DFT results

| compound | symmetry | case | expt. | theory | remark | result |
|---|---|---|---|---|---|---|
| CsCl-type RhIn | Pm$\bar{3}$m | $\mathrm{Mn_{Rh}}$ defect, 1 in 16 | - | optPBE-vdW | doubtful: it includes the strain energy of another functional's geometry | substitution energy 1.64 eV |
| Au$_2$Ag | Pnma | (100) surface plane, 5.8 Å film | - | vdW-DF-C09 | - | γ$_{surf}$ 1.64 J m⁻² |
| WMo$_2$Cr | P4mm | $\mathrm{Ta_{W}}$ defect, 1 in 8 | - | SCAN+rVV10 | doubtful: it includes the strain energy of another functional's geometry | substitution energy -0.48 eV |
| L12 FePd$_3$ | - | $\mathrm{Zr_{Pd}}$ defect, 1 in 24 | - | HSE03 | - | DOS within ~0.4 eV of E$_F$ 0.434 states/eV per atom; near-E$_F$ spin polarization -28.64 %; total spin magnetic moment of the cell 33.3 μB; max. atomic spin moment m$_s$ 3.854 μB |
| Cs$_2$MnBr$_6$ | - | (111)-oriented film, about 12 Å thick (on the ordered crystal's own axes), with K for the outermost Cs | - | GGA-PBEsol | - | magnetization M 0.33 μB per atom |
| Ti$_3$CrC$_4$ | R$\bar{3}$m | $\mathrm{V_{C}}^{0}$ defect (next to 3 Cr and 3 Ti), 32-atom cell | - | r²SCAN | - | average outward displacement of the defect's nearest neighbors 0.092 Å; greatest distance moved by any host atom 0.114 Å |
| Ag2CrO2 | - | (10-10) film, about 10 Å thick, with Cu for the outermost Ag | - | GGA-PBEsol | - | mean NN distance 2.013 Å; thickness t measured between outermost atomic centres 9.037 Å; first-neighbor distance from a substitutional site to the film's host atoms 1.898 Å |
| TiW2NbO8 | Cmm2 | (010) surface, 6.9 Å film | - | HSE | - | DOS within ~0.2 eV of E$_F$ 0.262 states/eV per atom |
| palmierite-type Ba$_3$V$_2$O$_8$ | - | $\mathrm{Hf_{V}}$ defect, 1 in 4 | - | LDA | doubtful: it includes the strain energy of another functional's geometry | substitution energy 1.90 eV |
| LiTaRuSi | F$\bar{4}$3m | $\mathrm{V_{Si}}^{0}$ defect, 32-atom cell, from the pure elements | - | r²SCAN | - | formation energy E$_f$ 5.08 eV |
| Y$_2$Nb$_2$C$_3$ | P$\bar{1}$ | $\mathrm{V_{C}}^{0}$ defect (next to 3 Nb and 3 Y), 35-atom cell, from the pure elements | - | optB88-vdW | doubtful: it includes the strain energy of another functional's geometry | formation energy E$_f$ 2.21 eV |
| SiO$_2$ | P1 | $\mathrm{Sn_{Si}}$ defect (site 1 of 4), 1 in 16 | - | LDA | doubtful: it includes the strain energy of another functional's geometry | substitution energy 5.13 eV |
| MnSn4Te5 | I4 | neutral Te vacancy (next to 1 Mn and 5 Sn), 30-atom cell | - | PBEsol+DMFT | not the ground state | largest persistent d-electron local moment in the paramagnet 4.762 μB; maximum short-time (τ = 0) d-shell moment 4.789 μB |
| SnSi$_7$ | Pmm2 | $\mathrm{Al_{Si}}$ defect (site 4 of 7), 1 in 28 | - | BLYP | - | calculated energy separation between the highest filled and lowest empty states 0.000 eV |
| Y2ScInN4 | Pmm2 | neutral Y vacancy (site 2 of 2), 32-atom cell | - | GGA-PBEsol | doubtful: the moment doesn't fit the electron count, so bands are partly filled on this k-mesh | total spin magnetic moment of the cell 1.458 μB; max. atomic spin moment m$_s$ 0.240 μB |
| RbCuC$_2$ | P4$_2$/mmc | $\mathrm{V_{Cu}}^{0}$ defect, 32-atom cell, from the pure elements | - | GGA-PBEsol | - | formation energy E$_f$ 3.45 eV |
| K$_2$LiGaAs$_2$ | Cmce | (110) surface plane, 9.6 Å film | - | r²SCAN | - | calculated energy band gap 1.32 eV |
| MgCr$_5$Se$_8$ | F$\bar{4}$3m | - | - | PBEsol+DMFT | - | largest persistent d-electron local moment in the paramagnet 4.177 μB; maximum short-time (τ = 0) d-shell moment 4.284 μB |
| In$_6$P$_2$AsSb$_3$ | Pmm2 | $\mathrm{V_{In}}^{0}$ defect (site 2 of 6), 24-atom cell | - | HSE | - | calculated largest spacing between adjacent energy levels near the Fermi level 0.337 eV; calculated energy separation between the highest filled and lowest empty states 0.000 eV |
| ZrAgPdSn | F$\bar{4}$3m | - | - | SCAN | doubtful: it includes the strain energy of another functional's geometry | energy of mixing ΔE$_{mix}$ (reference states: ZrPd$_2$Sn and ZrAg$_2$Sn, both in space group Fm$\bar{3}$m) -36.61 meV atom⁻¹ |
| SrCl$_4$ | P$\bar{1}$ | $\mathrm{Te_{Cl}}$ defect (site 3 of 4), 1 in 24 | - | WC | - | total spin magnetic moment of the cell 1 μB; max. atomic spin moment m$_s$ 0.729 μB |
| LuAlLa6O2 | Pmma | - | - | GGA-PBEsol | - | formation energy -1.26 eV/atom |
| Li$_2$Al$_2$SeS$_3$ | C2 | - | - | PBEsol0 | doubtful: it includes the strain energy of another functional's geometry | energy of mixing ΔE$_{mix}$ (reference states: LiAlS$_2$ and LiAlSe$_2$, both in space group I$\bar{4}$2d) 3.474 meV atom⁻¹ |
| Pd$_3$Au$_4$ | Immm | (010) surface plane, 9.8 Å film | - | r²SCAN+SOC | doubtful: it includes the strain energy of another functional's geometry | γ$_{surf}$ 1.52 J m⁻² |
| WMo | Amm2 | (010) surface plane, 6.7 Å film | - | r²SCAN | - | γ$_{surf}$ 3.38 J m⁻² |
| TiMo | Pmmn | $\mathrm{V_{Ti}}^{0}$ defect (next to 8 Mo and 6 Ti), 32-atom cell | - | HSE | - | DOS within ~0.4 eV of E$_F$ 0.746 states/eV per atom |
| WC-type MoN | - | $\mathrm{Br_{N}}$ defect, 12.5% Br | - | r²SCAN | - | a-axis length 2.974 Å; cell length c 2.921 Å; mean dopant-site bond length (CN = 6) 2.502 Å; per-atom volume change ΔV/V$_0$ 11.07 % |
| Pd6Sn2Te | P-62m | Fe substituting for Pd (13-fold site), 1 in 18 | - | GGA-PBEsol | - | DOS within ~0.4 eV of E$_F$ 0.399 states/eV per atom; near-E$_F$ spin polarization -13.13 %; total spin magnetic moment of the cell 1.654 μB; max. atomic spin moment m$_s$ 2.258 μB |
| Nb8MnReMo2 | C2/m | - | - | PET-OMat-S (machine-learned potential) | - | arithmetic mean of the Voigt and Reuss shear moduli 65.50 GPa; E$_{Hill}$ 177.2 GPa; maximum phonon frequency at Γ (simulation cell) 248.4 cm⁻¹; energy of mixing ΔE$_{mix}$ (reference states: Nb$_4$ReMo and Nb$_4$MnMo, both in space group Cmmm) 2.656 meV atom⁻¹; Poisson's ratio ν$_H$ in the Hill approximation 0.353; speed of sound (longitudinal, polycrystalline) 5.477 km/s |
| In$_2$S$_3$ | R$\bar{3}$c | $\mathrm{Ru_{In}}$ defect, 1 in 12 | undoped In2S3 (I41/amd): band gap 1.96 eV | HSE | - | calculated largest spacing between adjacent energy levels near the Fermi level 0.689 eV; calculated energy separation between the highest filled and lowest empty states 0.689 eV; total spin magnetic moment of the cell 1 μB; max. atomic spin moment m$_s$ 0.821 μB |
| Ta$_3$Mo$_2$ | I4/mmm | $\mathrm{V_{Mo}}^{0}$ defect, 25-atom cell, Mo-rich | - | HSE | doubtful: it includes the strain energy of another functional's geometry | formation energy E$_f$ 3.36 eV |
| Ta$_3$RuSe$_8$ | Cm | $\mathrm{Sb_{Se}}$ defect (site 3 of 4), 1 in 16 | - | rVV10 | doubtful: it relaxed to a cell whose proportions differ from the given one's by over 8% | DOS within ~0.4 eV of E$_F$ 0.497 states/eV per atom |